DFT results

Calculations on amorphous InGaZnO4 of low density (5.53 g/cm³) with HSE06 (remark: a learned potential made the glass) yield a share of the highest filled state on In of 1 %, a share of the highest filled state on Ga of 2 %, a share of the highest filled state on Zn of 14 % and a share of the highest filled state on O of 83 %.
With HSE06, we obtain for amorphous In-Ga-Sn-Zn oxide (In:Ga:Sn:Zn = 2:1:1:2) (remark: a learned potential made the glass; not checked against measurements) a share of the highest filled state on In of 2 %, a share of the highest filled state on Ga of 1 %, a share of the highest filled state on Sn of 0 %, a share of the highest filled state on Zn of 13 % and a share of the highest filled state on O of 84 %.